Q: What does r²SCAN give for ThIrSb (P6_3mc)?
A: The net spin moment is 0.0 μB/atom.

Q: What does r2SCAN+rVV10, averaged at 300 K give for Tl3(SeO3)F (R3m)?
A: The ⟨mh*⟩ is 1.02 m_e.

Q: What does HSE06+D3 give for LaMg2I7 (C2/m)?
A: The net spin moment is 0.0 μB/atom.

Q: What does r2SCAN+rVV10 give for Hg2AlSBr2 (C2/m)?
A: The net spin moment is 0.0 μB/atom.

Task: estimate the r2SCAN with independent particles and HSE06's gap, where absorption reaches 1 per μm result for B2O3-II (gap: HSE06, wavelength: 589, thickness: 500) (remark: by direct transitions alone, 0.29 eV above the indirect gap).
Answer: optical absorption edge taken at α = 1 μm⁻¹ 10.92 eV

Task: estimate the r²SCAN result for Ba2BiVO6 (Cmc2_1).
Answer: average volume per atom 19 Å³ per atom

Task: estimate the r2SCAN, from the optical spectrum result for Hf3Hg2B4 (P-3m1) (wavelength: 1064, thickness: 10).
Answer: Drude plasma energy ħω_p 3.74 eV

Q: What does r2SCAN+rVV10 give for Hg3TaOF5 (Cm)?
A: The density is 9.23 g cm⁻³, the E_hull (compound itself excluded from the hull) is 46 meV per atom, the cohesive energy Ec is 3.99 eV/atom and the electronic density of states at the Fermi level N(EF) is 0.10 per eV per atom.

Task: estimate the PBEsol result for LaIrGe (I4_1md).
Answer: superconducting coherence length in the clean limit 128 nm, product λ⟨ω²⟩ of EPC constant and mean square phonon frequency 69 meV², relative width of the superconducting gap distribution on the Fermi surface 67 %, clean-limit London penetration depth 109 nm and ωln 7.6 meV

Task: estimate the r²SCAN result for YNbCo2Ge2Si2 (Immm).
Answer: current spin polarisation (positive for majority spin) 0.0 %, lowest Drude plasma frequency in any crystal direction 2.26 eV, maximum directional plasma frequency ωp,max 2.95 eV, bulk resistivity times mean free path, ρ0λ 23.3 10⁻¹⁶ Ω m², ρ × λ (best axis) 19.1 10⁻¹⁶ Ω m² and ρλ along the worst axis 31.4 10⁻¹⁶ Ω m²

Task: estimate the r2SCAN+rVV10 result for YBi2S4Br (C2/m) (remark: without LO-TO splitting).
Answer: maximum zone-center phonon frequency (no LO-TO splitting) 304 cm^-1

Q: What does r²SCAN give for ZrSi2 (Fddd)?
A: The E_form is -0.5 eV/atom.
Experiment gives ZrSi2 (Cmcm) a formation enthalpy of -158.99 kJ/mol.

Task: estimate the r²SCAN result for ScI3Cl2 (C2/c).
Answer: ε∞ 4.29

Q: What does rev-vdW-DF2 give for MoTe4I (P-1)?
A: The average volume per atom is 32 Å³ per atom.

Q: What does r²SCAN give for NaAlSi2P4 (I-4)?
A: The density is 2.32 g cm⁻³, the E_hull (compound itself excluded from the hull) is 141 meV per atom and the cohesive energy Ec is 3.77 eV/atom.

Q: What does r²SCAN give for K3TlAl4Te8 (Cc)?
A: The net spin moment is 0.0 μB/atom.

Task: estimate the r²SCAN result for Mg2Zn3Ge4P9 (C2).
Answer: density 3.61 g cm⁻³, E_hull (compound itself excluded from the hull) 68 meV per atom, cohesive energy Ec 3.29 eV/atom and electronic density of states at the Fermi level N(EF) 0.22 per eV per atom

Q: What does DD-r2SCANH with spin-orbit coupling give for Sr2H2IBr (P4/nmm)?
A: The DD-r²SCANH direct–fundamental gap difference Eg,dir − Eg is 0.00 eV.

Q: What does anisotropic Eliashberg theory in PBEsol give for Nb3Bi (Pm-3n)?
A: The Tc (aniso. Eliashberg) is 0.4 K.
In the lab, it shows a superconducting temperature of 3.05 K (A15).

Q: What does a learned potential, quasi-harmonic to first order, on a structure that the potential relaxed and DFT didn't give for RbPd5P3 (Cmcm)?
A: The direction-averaged linear CTE at 300 K (MLIP) is 15.5 ×10⁻⁶ K⁻¹, the thermodynamic Grüneisen parameter at 300 K computed with a machine-learned interatomic potential is 2.02, the (∂P/∂T)_V at 300 K from a machine-learned interatomic potential is 4.52 MPa/K, the αa(300 K) from a machine-learned interatomic potential is 8.8 ×10⁻⁶ K⁻¹, the linear thermal expansion coefficient along the b axis at 300 K from a machine-learned potential is 20.3 ×10⁻⁶ K⁻¹ and the MLIP-predicted c-axis CTE at 300 K is 17.3 ×10⁻⁶ K⁻¹.

Task: estimate the r2SCAN, from the optical spectrum result for CsNbPt (P4/nmm).
Answer: Drude plasma energy ħω_p 3.54 eV

Q: What does r2SCAN+rVV10 give for LiMgGaAs2 (Fdd2)?
A: The computed band-gap energy is 1.5 eV.

Q: What does PBEsol, harmonic give for Na2ZnGaH2 (R3m)?
A: The lowest non-acoustic phonon frequency at Γ using the PBEsol functional (negative values denote imaginary modes) is 134 cm^-1, the highest Γ-point phonon frequency without LO-TO splitting (PBEsol) is 1327 cm^-1, the lowest cell-doubling zone-boundary phonon frequency from PBEsol (imaginary frequencies given as negative) is 44 cm^-1, the largest imaginary phonon frequency from PBEsol (shown as negative, 0 if none) is 0 cm^-1, the maximum lattice vibrational frequency at the PBEsol level is 1333 cm^-1 and the average phonon frequency (PBEsol) is 351 cm^-1.

Q: What does r2SCAN with spin-orbit coupling, by independent particles and with the shift to G0W0's gap give for MgTeCl6 (R3) (gap: G0W0, wavelength: 230, thickness: 500) (remark: rough)?
A: The absorption coefficient at 230 nm with SOC is 82.69 per μm.